DFT results

wurtzite AlN with Mg on 25% of the cation sites and Hf on 25% of the cation sites, with the dopants filling whole columns along c, stress-free, Al24Mg12Hf12N48 cell by DFT-LDA (remark: the same calculation in r2SCAN+rVV10 missed its lab check) => thickness coupling coefficient kt² 27.5 %